First-principles data

1. Ba2RhN2 (I4/mmm): r2SCAN meta-GGA average volume per atom 22.4 A^3/atom